Simulation summary

r2SCAN0 run on perovskite LaInO3 finished: calculated smallest direct gap = 5.216 eV
PET-OMat-S (machine-learned potential) run on Co1 O6 Sr2 V1 (P4/mmm, tetragonal) finished: volume = 12 Å³/atom
GGA-PBEsol run on Br3 Cs1 Zn1 (P6_3/mmc, hexagonal) finished: mean electron mass = 0.30 m_e
GGA-PBE run on Ir1 Pt1 Si2 (Pmn2_1, orthorhombic), +1% (001) biaxial strain finished: volume = 15 Å³/atom
GGA-PBE run on orthorhombic NaTaO3 (Pnma), +2% uniaxial strain along [001], other dimensions held (remark: without LO-TO splitting) finished: top optical phonon = 907 cm-1
SevenNet-0 (machine-learned potential) run on Au1 Co1 Se2 (Amm2, orthorhombic) (remark: doubtful: it relaxed to a cell whose proportions differ from the given one's by over 8%; without LO-TO splitting) finished: top optical phonon = 297 cm-1
GGA-PBEsol run on Ga2 In3 N6 Sc1 (C2/m, monoclinic), uniaxial strain ε = +1% along [001] finished: volume = 11 Å³/atom
GFN1-xTB (tight binding) run on GeSi3 (Cm), -2% uniaxial strain along [001] (remark: doubtful: the gap is so narrow that the bands may be inverted) finished: mean electron mass = 0.32 m_e